First-principles data

compound & case & theory & remark & shortest nonbonded distance from adsorbate S to surface H [Å] \\
\hline
EtSH adsorbed on TiN(111), with a full layer of NH in the places of the next N & coverage 1.08 per nm², intact & r²SCAN+rVV10 & an idealized termination & 2.71 \\
BuSH adsorbed on β-Si3N4(0001) with 6.0 NH2 and 6.0 NH per nm² & coverage 0.67 per nm², intact & r²SCAN+rVV10 & - & 2.71 \\